Simulation summary

1. Ti₂HfN₃ (I4/mmm): LDA DOS near EF (about ±0.2 eV) 0.382 states/eV per atom
2. rocksalt niobium carbide: PBEsol DOS near EF (about ±0.2 eV) 0.360 states/eV per atom, mean carrier speed at the Fermi energy 8.200 10⁵ m/s
3. α-tin monoxide (P4/nmm), -1.6% isotropic strain within the (100) plane: LDA DOS near EF (about ±0.2 eV) 0.038 states/eV per atom, strain energy per atom 1.283 meV/atom, mean in-plane normal stress in the tension-positive convention -0.725 GPa
4. Zr4InAlC2 (P-6m2): PBE DOS near EF (about ±0.2 eV) 0.308 states/eV per atom
5. GePb₃C₃Sn (Pmm2): PBEsol DOS near EF (about ±0.2 eV) 0.186 states/eV per atom
6. SiSn (Pm-3m): rSCAN (remark: doubtful) DOS near EF (about ±0.2 eV) 0.494 states/eV per atom
7. Sn₃C₂Ge (Imm2): vdW-DF-C09 DOS near EF (about ±0.2 eV) 0.078 states/eV per atom
8. SnAu₄Sb (R3): PBE DOS near EF (about ±0.2 eV) 0.386 states/eV per atom
9. murashkoite (iron monophosphide), +4.5% biaxial (001) strain at constant perpendicular cell length: PBEsol (remark: doubtful) DOS near EF (about ±0.2 eV) 0.295 states/eV per atom
10. TiNbCN (R3m): PBEsol DOS near EF (about ±0.2 eV) 0.337 states/eV per atom, mean carrier speed at the Fermi energy 6.407 10⁵ m/s, direction-averaged Drude plasma frequency 6.529 eV, free-carrier plasma energy in the ab plane 7.101 eV, Drude plasma energy ħω_p along the c axis 5.199 eV, bulk resistivity × MFP, directional mean 8.368 10⁻¹⁶ Ω m²
11. Ta2WMo2 (Fmmm), +3% biaxial strain in the (001) plane: rSCAN DOS near EF (about ±0.2 eV) 0.564 states/eV per atom, strain energy per atom 30.77 meV/atom, mean in-plane normal stress in the tension-positive convention 9.493 GPa
12. NbReS4 (P-6m2): PBE+D3(BJ) DOS near EF (about ±0.2 eV) 0.711 states/eV per atom, spin polarization near the Fermi level 9.69 %, largest local magnetic moment (spin contribution) 0.212 μ_B